Calculated properties

| crystal | space group | system | method | result | experimental value |
|---|---|---|---|---|---|
| Al2Nb3Mo3C4 | P-3m1, no. 164 | ε_[11-20] = -0.5%, uniaxial | PET-MAD-S 1.6 (machine-learned potential) | average volume per atom 13 Å³ per atom | - |
| WMo2O9 | P-3m1, no. 164 | 2.5 GPa | PET-OMat-S (machine-learned potential) | average volume per atom 14 Å³ per atom | - |
| TiS2 | Pa-3, no. 205 | - | LDA | near-Fermi-level density of states (DOS, window half-width ≈ 0.4 eV) 0.581 states/eV per atom; polycrystalline shear modulus in the Voigt-Reuss-Hill approximation 35.34 GPa; aggregate Young's modulus Y (VRH) 96.58 GPa; ν_VRH 0.366; polycrystalline P-wave velocity 6.791 km/s; transverse sound velocity vt of the polycrystalline aggregate 3.118 km/s | - |
| spinel In2ZnO4 | Fd-3m, no. 227 | - | HSE06@PBE | calculated direct band gap 2.904 eV | - |
| Na2GeO3 | Cmc2_1, no. 36 | 5 GPa | r2SCAN | distance from germanium to the furthest atom in its first coordination sphere 1.819 Å; dilatation ΔV/V -6.742 % | - |
| wurtzite CdS | - | - | PBE | unit-cell edge length a 4.197 Å; unit-cell edge length c 6.830 Å; density 4.606 g/cm3; average nearest-neighbor distance 2.565 Å; minimum distance from Cd to any other atom 2.565 Å | a = 5.83 Å, density 4.82 g/cm³ (300 K) |
| Al2NP | R-3m | - | BLYP | near-Fermi-level density of states (DOS, window half-width ≈ 0.2 eV) 0.191 states/eV per atom; ⟨vF⟩ 7.761 10⁵ m/s | - |
| ReWNbS6 | - | ultrathin sheet, biaxial in-plane strain ε = +3.6% | r2SCAN | calculated direct band gap 1.241 eV | - |